Calculated properties

NbW3Se8 [Pmm2], -3% biaxial strain in the (010) plane / PBE+D3(BJ) / energy relative to the unstrained structure: 27.37 meV/atom / mean in-plane stress (negative in compression): -7.555 GPa
alpha-trisilicon tetranitride, +0.5% biaxial strain in the (0001) plane / GGA-PBE / energy relative to the unstrained structure: 0.764 meV/atom / mean in-plane stress (negative in compression): 2.356 GPa
IrRh [P4/mmm], -2.25% biaxial strain in the (001) plane, other dimensions held / PET-OMAD-S (machine-learned potential) / energy relative to the unstrained structure: 35.27 meV/atom / mean in-plane stress (negative in compression): -19.18 GPa
K₁₀N₃I [P6̄m2, hexagonal], +1.2% uniaxial strain along [0001] / revPBE / energy relative to the unstrained structure: 0.381 meV/atom / axial stress under uniaxial loading (tensile positive): 0.237 GPa